Q: What does r2SCAN give for Br substituting for S in WSTe (space group F-43m) (1 in 16)?
A: The mean dopant-site bond length (CN = 3) is 2.545 Å.

Task: estimate the r2SCAN result for substitutional Ag on the Ni site in NiAl$_2$O$_4$ (space group I4$_1$/amd, no. 141) (1-in-4 replacement).
Answer: density of states within about 0.4 eV of the Fermi energy 0.326 states/eV per atom, spin polarization near the Fermi level -84.71 %, M$_{tot}$ per cell 7.001 Bohr magnetons and maximum atom-resolved spin moment 1.813 Bohr magnetons

Task: estimate the r2SCAN result for ordered Ga$_{0.5}$Al$_{2.5}$N$_2$P (space group P3m1, no. 156).
Answer: theoretical E$_{LUMO}$ − E$_{HOMO}$ 0.000 eV

Task: estimate the r2SCAN result for a (110) film of KNa2Sb (about 8 Å thick, with Li for the outermost Na).
Answer: EA 2.72 eV

Q: What does r2SCAN give for Zr$_3$Sn (space group Pm-3m, no. 221)?
A: The density of states within about 0.4 eV of the Fermi energy is 1.115 states/eV per atom.

Q: What does r2SCAN give for CaLa$_3$Pt$_2$ (space group Pmc2$_1$, no. 26)?
A: The density of states within about 0.4 eV of the Fermi energy is 0.923 states/eV per atom.

Q: What does optPBE-vdW give for substitutional B on the C site (site 2 of 4) in ordered Si$_{1.5}$Sn$_{0.5}$C (space group P3m1, no. 156) (1-in-12 replacement)?
A: The density of states within about 0.4 eV of the Fermi energy is 0.060 states/eV per atom.

Task: estimate the r2SCAN result for substitutional As on the Te site (6-fold site) in Rb$_2$SnTe$_5$ (space group Fmmm, no. 69) (1-in-20 replacement) (remark: doubtful: the k-mesh, or the interpolation on it, may be too coarse).
Answer: a-axis length 12.39 Å and b-axis length 12.64 Å

Task: estimate the vdW-DF3-opt1 result for ScHf$_2$Zn$_3$ (space group P4/mmm, no. 123).
Answer: density of states within about 0.4 eV of the Fermi energy 0.705 states/eV per atom

Q: What does HSE06 give for the neutral S vacancy (next to 2 Mn and 1 Ti) in a sheet of TiMn$_2$S$_6$ (27 atoms per supercell) (remark: doubtful: the run may have ended in a false, metastable or unconverged electronic or spin state)?
A: The theoretical widest DOS gap near the Fermi level E$_F$ is 0.593 eV, the theoretical E$_{LUMO}$ − E$_{HOMO}$ is 0.593 eV, the M$_{tot}$ per cell is 18 Bohr magnetons and the maximum atom-resolved spin moment is 3.562 Bohr magnetons.

Task: estimate the BLYP result for Zr3O (space group P6322) (remark: doubtful: it includes the strain energy of another functional's geometry).
Answer: E$_{form}$ -1.41 eV/atom

Q: What does PBEsol give for substitutional Te on the S site in a sheet of TiS$_2$ (1-in-24 replacement) (remark: doubtful)?
A: The work function is 5.64 eV.

Q: What does SG4 give for the (001) UWC$_2$ surface (space group Pnma, no. 62) (5.5 Å slab)?
A: The density of states within about 0.2 eV of the Fermi energy is 1.228 states/eV per atom.

Task: estimate the PBEsol result for the (100) MnPt$_7$Ge$_2$ surface (space group I4/mmm, no. 139) (3.9 Å slab).
Answer: work function 5.04 eV

Task: estimate the r2SCAN result for Al$_2$B$_4$SbPAs$_4$ (space group Cm, no. 8).
Answer: Vickers hardness (empirical model) 12.11 GPa, polycrystalline longitudinal elastic wave velocity v$_l$ 6.866 km/s, transverse acoustic velocity v$_T$ in polycrystalline form 4.221 km/s and Debye temperature from elastic constants 540.5 K

Task: estimate the HSE06 result for the (001) Mg$_4$Co surface (space group C2/c, no. 15) (15.6 Å slab).
Answer: theoretical band gap 0.00 eV

Task: estimate the PET-OMat-S (machine-learned potential) result for the (11-20) Sc$_2$AsTe surface (space group R-3m, no. 166) (13.8 Å slab).
Answer: surface energy σ 0.98 J m⁻²

Task: estimate the r2SCAN result for LaPdCuSn$_2$ (space group Cmme, no. 67).
Answer: density of states within about 0.4 eV of the Fermi energy 0.418 states/eV per atom

Task: estimate the r2SCAN result for Ti$_4$TaN$_4$ (space group I4/m, no. 87).
Answer: density of states within about 0.4 eV of the Fermi energy 0.398 states/eV per atom

Task: estimate the SOGGA result for the neutral Y vacancy in Y$_2$Pd$_3$CuGa$_4$ (space group P-4m2, no. 115) (30 atoms per supercell, pure elements as reference) (remark: doubtful: it includes the strain energy of another functional's geometry).
Answer: energy of formation 4.18 eV

Task: estimate the mBJ result for KLaHfZrO6 (space group Cm).
Answer: theoretical band gap 5.05 eV

Task: estimate the PBEsol+D3(BJ) result for the (010) surface of CsTlTeSe2 (space group C2/m) (8.1 Å film) (remark: doubtful: it includes the strain energy of another functional's geometry).
Answer: surface energy σ 0.44 J m⁻²

Q: What does r2SCAN+rVV10 give for the (100) FePtCu$_2$ surface (space group I-4m2, no. 119) (5.5 Å slab) (remark: doubtful: it includes the strain energy of another functional's geometry)?
A: The surface energy σ is 2.29 J m⁻².

Q: What does r2SCAN give for ordered In$_{0.4}$Al$_{0.6}$Sb (space group I-4m2, no. 119)?
A: The theoretical E$_g$^dir is 1.118 eV.

Task: estimate the HSE06 result for the (010) surface of ZnTiO3 (space group Cmc21) (13.7 Å film).
Answer: surface energy σ 0.46 J m⁻²

Task: estimate the HSE06 result for the neutral Cd vacancy (site 3 of 6) in Cd$_6$ZnSe$_3$Te$_4$ (space group P1, no. 1) (28 atoms per supercell).
Answer: theoretical widest DOS gap near the Fermi level E$_F$ 1.550 eV and theoretical E$_{LUMO}$ − E$_{HOMO}$ 0.000 eV

Task: estimate the r2SCAN+D3(BJ)+SOC result for substitutional Zn on the As site (next to 4 Y and 2 Zr) in Y$_3$ZrAs$_4$ (space group Cmmm, no. 65) (1-in-16 replacement) (remark: doubtful: it includes the strain energy of another functional's geometry).
Answer: substitution energy E$_{sub}$ 3.27 eV

Task: estimate the HSE06 result for the (101) Zr$_5$Ti$_4$Ir$_4$ surface (space group I4/m, no. 87) (11.9 Å slab).
Answer: work function 3.58 eV

Task: estimate the LDA result for a (100) film of BaFeSi3 (about 8 Å thick (on the ordered crystal's own axes)).
Answer: theoretical band gap 0.00 eV

Task: estimate the PBEsol result for Mn$_2$FeAl$_3$ (space group P4/mmm, no. 123).
Answer: cell volume per atom 12.1 Å^3/atom

Task: estimate the PBEsol result for the (11-20) ordered AlP$_{0.5}$As$_{0.5}$ surface (space group P-6m2, no. 187) (9.1 Å slab).
Answer: theoretical band gap 0.97 eV

Task: estimate the PBEsol result for a nanosheet of SiC.
Answer: EA 2.58 eV